Calculated properties

Compound  Symmetry  Functional  Remark  Result
PmSI  R-3m  r2SCAN+rVV10 shifted to the HSE06 gap  4f levels left out  absorption threshold for vertical transitions at α = 1 μm⁻¹ 3.62 eV; computed E_onset − E_g 0.34 eV; absorption threshold for vertical transitions at α = 10 μm⁻¹ 4.18 eV; 589 nm absorption coefficient due to k-conserving transitions 0.00 per μm; ideal PCE at 0.5 μm absorber thickness (direct transitions only) 0.7 %
InRuY4  F-43m  DFT (r2SCAN)  -  absolute value of the nuclear quadrupole coupling constant of indium 181 MHz; highest NQR transition frequency for In 30.1 MHz
MgNa4TeO6  C2  DFT (r2SCAN)  -  electric field gradient V_zz at Mg 0.83 ×10²¹ V/m²; electric field gradient asymmetry η at the magnesium nucleus 0.18; absolute value of the nuclear quadrupole coupling constant of magnesium 4.01 MHz; highest NQR transition frequency for Mg 1.19 MHz; electric field gradient V_zz at Te -2.24 ×10²¹ V/m²; electric field gradient asymmetry η at the tellurium nucleus 0.13
Rh2CoCa2  Immm  DFT (r2SCAN)  -  DOS at the Fermi level 0.48 per eV per atom
Ca12Ag6Ga  Im-3  DFT (r2SCAN)  -  CIE L* 84; CIELAB a* -1; CIE 1976 b* coordinate 5; C* (CIELAB color) 5
CaFeSi2O6  P-1  hybrid DFT (HSE06)  -  computed band-gap energy 3.6 eV
In5Co2Ca  Immm  DFT (r2SCAN)  -  logarithmic volume derivative of the magnetic moment 2.88; bulk modulus under hydrostatic loading 56.9 GPa
Sc3AsTe3  P63/m  hybrid DFT (HSE06)  -  computed E_g (with SOC) 0.00 eV
Cu3Ni2La2  C2/m  DFT (r2SCAN)  -  ε″ (interband, 0.5 eV) 70; ε″ (interband, 0.75 eV) 49; ε″ (interband, 1 eV) 39; ε″ (interband, 1.25 eV) 32; ε″ (interband, 1.5 eV) 27; ε″ (interband, 2 eV) 19
zircon-type lutetium vanadate  -  r2SCAN shifted to the HSE06 gap  -  n_⊥c (λ = 589 nm) 2.07; real part of the refractive index for E ∥ c at 589 nm 2.25
Ir2MoGe3  Pmc2_1  DFT (r2SCAN)  -  ε″ (interband, 3 eV) 15; ε″ (interband, 5 eV) 12
Ag3AsSe4  I-42m  r2SCAN+rVV10  -  absorption cross section per unit volume of a small sphere in water from 400 to 700 nm 7.6 μm²/μm³; absorption cross section per unit volume of a small sphere in water from 700 to 1350 nm 6.9 μm²/μm³